PBEsol run on ordered LiTa0.5Nb0.5O3 (R3, rhombohedral) finished: volume per atom = 10 Å^3/atom
MACE-MPA-0 (machine-learned potential) run on CaMgO2 (P4/mmm, tetragonal) finished: energy relative to the composition-weighted average of CaO and MgO in their Fm-3m forms = 149.2 meV atom⁻¹
SevenNet-l3i5 (machine-learned potential) run on Ba2AlAs (Amm2, orthorhombic) finished: lowest zone-center optical phonon frequency (negative if imaginary) = 58.41 1/cm
PBEsol run on RbCu3S2 (C2/m, monoclinic) finished: electron band mass = 0.22 m0
r2SCAN run on NaSbTe2 (P3m1, trigonal), (11-20) surface, 13.0-Å-thick slab (remark: doubtful: it includes the strain energy of another functional's geometry) finished: specific surface energy = 0.1 J m⁻²
PBE run on ordered In0.5Ga0.5N (Cm, monoclinic), substitutional Ge impurity at the Ga site (site 1 of 3), 1-in-9 replacement finished: a = 12.65 Å, unit-cell parameter b = 3.387 Å, c lattice constant = 8.049 Å, average distance from the impurity site to the 4 nearest atoms = 1.917 Å, lattice volume change on a per-atom basis = 0.449 %
r2SCAN run on zinc blende AlN, neutral N self-interstitial, cell size N_atoms = 32 finished: maximum host-atom displacement = 0.509 Å
r2SCAN run on hexagonal La2O2S, neutral S monovacancy, cell size N_atoms = 30 finished: calculated largest gap near EF = 2.733 eV, calculated energy gap between occupied and unoccupied states = 0.443 eV